Computed values

[r2SCAN meta-GGA] Tl4Sr8AuNb11O40 [P4/m]: enthalpy of formation = -2.76 eV/atom
[r2SCAN meta-GGA] Al35Si2P35 [P3m1]: enthalpy of formation = -0.70 eV/atom
[r2SCAN+U] CuMg4O5 (copper magnesium oxide) [P-1]: enthalpy of formation = -2.57 eV/atom
[HSE06 hybrid DFT] LiCuSiS3 [C2221]: enthalpy of formation = -0.87 eV/atom